Computed values

- trigonal Co2AlSi2 (space group P-3m1, no. 164), V_Co^{0} defect: r2SCAN with the RPA's correction RPA-corrected E_f(V_Co) 0.96 eV